Compound, Space group, Case, Theory, Remark, Result
amorphous Al2O3 on β-Ga2O3(-201), -, O atom (bonded to 1 H at 0.97 Å and 3 Ga at 1.92 to 2.21 Å; bonded to the added H; 5.8 Å into the β-Ga2O3 from the interface) at an O vacancy with added 2 H (charge +2; 2.4 Å into the β-Ga2O3 from the interface) in a stack, r2SCAN ΔSCF on HSE06 geometries, atoms' shifts narrowly missed their lab check; one small model of the interface; the glass has partly ordered, shift in O 1s binding energy relative to the average O 1s line in pristine β-Ga₂O₃ 2.71 eV
amorphous InGaZnO_x (In/Ga/Zn molar ratio 1/4/1), -, "O atom (neighbours Ga at 1.85 Å (which has 4 O), In at 2.06 Å (4 O), Zn at 2.06 Å (4 O); 3.37 Å from the defect) at an O vacancy (charge +2; the missing O was bonded to 1 In, 1 Ga and 1 Zn; nearest metals Ga at 2.0 Å, Zn at 2.3 Å, In at 2.8 Å, Ga at 3.1 Å and Zn at 3.1 Å)", HSE06 ΔSCF on r2SCAN geometries, "not checked against measurements; a learned potential made the glass; includes a lasting rearrangement of the glass; without the cell's charged background, about 0.2 eV higher per unit of positive charge", O 1s XPS binding energy shift vs. the mean over O atoms in the defect-free film 0.27 eV
amorphous Ga-Zn oxide (Ga:Zn = 1:1), -, "O atom (neighbours Ga at 1.81 Å (which has 4 O), Zn at 1.89 Å (4 O), Ga at 1.90 Å (3 O); 2.96 Å from the defect) at an O vacancy (charge 0; the missing O was bonded to 1 Ga and 2 Zn; nearest metals Ga at 1.5 Å, Zn at 1.8 Å, Zn at 2.1 Å, Ga at 2.8 Å and Ga at 3.3 Å)", r2SCAN ΔSCF, not checked against measurements; a learned potential made the glass, O 1s XPS binding energy shift vs. the mean over O atoms in the defect-free film -0.03 eV
amorphous gallium zinc oxide with an atomic Ga:Zn ratio of 2:1, -, "O atom (of a hydroxyl; neighbours Zn at 1.89 Å (which has 4 O), Zn at 1.89 Å (4 O); H at 0.992 Å; 0.99 Å from the defect) at interstitial H (charge +1; as a hydroxyl; nearest metals Zn at 2.3 Å, Ga at 2.4 Å, Zn at 2.5 Å, Ga at 2.7 Å and Ga at 3.2 Å)", r2SCAN ΔSCF, "a learned potential made the glass; includes a lasting rearrangement of the glass; without the cell's charged background, about 0.2 eV higher per unit of positive charge", O 1s XPS binding energy shift vs. the mean over O atoms in the defect-free film 0.71 eV
monoclinic HfO2(001) on amorphous SiO2, -, O atom (bonded to 4 Hf at 2.16 to 2.30 Å; 3.1 Å from the defect's centre; 5.2 Å into the monoclinic HfO2 from the interface) at interstitial H (charge +1; 5.6 Å into the monoclinic HfO2 from the interface) in a stack, PBEsol ΔSCF on HSE06 geometries, atoms' shifts narrowly missed their lab check; one small model of the interface, O 1s core-level shift relative to the mean binding energy inside the defect-free monoclinic HfO₂ 0.59 eV; initial-state O 1s binding-energy shift with respect to the mean peak position inside the monoclinic HfO₂ without the defect 0.60 eV; final-state term of ΔEB(O 1s) relative to the mean EB inside defect-free monoclinic HfO₂ -0.01 eV
"bare, unpassivated (1̄11) surface of the monoclinic polymorph of HfO₂", -, "O atom (bonded to H and O; donating an H bond to O) of intact adsorbed H2O2, coverage 0.76 per nm²", HSE06 ΔSCF on r2SCAN+rVV10 geometries, "not checked against measurements; at best metastable, as a reacted form is lower; less sure, as electrons probably drifted into a level that the hole pulls down", BE(O 1s) − BE(O 1s of O bonded to H and O in gaseous H₂O₂) -2.60 eV
amorphous In₃GaZn₂O₈ capped with amorphous HfO₂, -, "O atom (bonded to 1 H at 0.99 Å, 1 Zn at 2.17 Å, 1 In at 2.18 Å and 1 Hf at 2.28 Å; bonded to the added H; 0.5 Å into the amorphous In3GaZn2O8 from the interface) at an O vacancy with added 2 H (charge +2; 0.4 Å into the amorphous In3GaZn2O8 from the interface) in a stack", r2SCAN ΔSCF on HSE06 geometries, atoms' shifts narrowly missed their lab check; one small model of the interface, O 1s core-level shift relative to the same atom in the defect-free structure 2.32 eV
hexagonal lanthanum oxide, No. 164, "hafnium substituting for lanthanum neighboring nitrogen substituting for oxygen, charge -2, on the O site with 4 La at 2.37 to 2.45 Å, atom: O with 1 Hf at 2.23 Å, 4 La at 2.75 to 2.80 Å and 2 O at 2.81 Å, 2.2 Å from the defect", HSE06 ΔSCF on r2SCAN geometries, such values missed their lab check, oxygen 1s core-electron binding energy minus its value at the same site in the defect-free lattice 0.01 eV; O 1s core-level binding energy shift relative to the average over O sites in the perfect crystal -0.25 eV
amorphous indium gallium oxide with an atomic In:Ga ratio of 1:2, -, "O atom (neighbours Ga at 1.90 Å (which has 4 O), Ga at 1.95 Å (4 O), Ga at 2.16 Å (5 O), In at 2.29 Å (6 O); 2.85 Å from the defect) at an O vacancy holding one H (charge -1; as H on metal; the missing O was bonded to 1 In and 2 Ga; nearest metals Ga at 1.5 Å, In at 1.6 Å, Ga at 2.3 Å, Ga at 3.3 Å and In at 3.4 Å)", HSE06 ΔSCF on r2SCAN geometries, "not checked against measurements; a learned potential made the glass; metals trap two of the electrons, and in HSE06 such forms are almost never as stable as charge +1; without the cell's charged background, about 0.2 eV higher per unit of positive charge", O 1s XPS binding energy shift vs. the mean over O atoms in the defect-free film 0.43 eV
amorphous InGaZnO_x (In/Ga/Zn molar ratio 5/1/6), -, "O atom (of a hydroxyl; neighbours In at 2.18 Å (which has 5 O), In at 2.22 Å (6 O), In at 2.55 Å (6 O); H at 0.971 Å; 0.97 Å from the defect) at interstitial H (charge +1; as a hydroxyl; nearest metals In at 2.6 Å, In at 2.7 Å, In at 2.7 Å, Zn at 2.9 Å and Ga at 2.9 Å)", r2SCAN ΔSCF, "a learned potential made the glass; includes a lasting rearrangement of the glass; without the cell's charged background, about 0.2 eV higher per unit of positive charge", O 1s XPS binding energy shift vs. the mean over O atoms in the defect-free film 1.78 eV
MgO, Fm-3m, "Li on Mg's site next to Ti on Mg's site, charge +1, atom: O with 1 Ti at 1.93 Å, 4 Mg at 2.10 to 2.26 Å and 1 Li at 2.25 Å, 1.9 Å from the defect", PBEsol ΔSCF on r2SCAN geometries, such values missed their lab check, O 1s binding energy shift with respect to the pristine bulk 0.78 eV
1L WSe₂ covered by amorphous HfO₂, -, O atom (bonded to 1 H at 0.99 Å and 3 Hf at 2.23 to 2.52 Å; bonded to the added H; 6.7 Å into the amorphous HfO2 from the interface) at interstitial H (charge +1; 6.7 Å into the amorphous HfO2 from the interface) in a stack, r2SCAN ΔSCF on HSE06+D3(BJ) geometries, atoms' shifts narrowly missed their lab check; one small model of the interface; includes a wider rearrangement of the stack, "O 1s core-electron binding energy shift (ΔCEBE), zeroed at the interior average of the amorphous HfO₂ film without the defect 1.54 eV"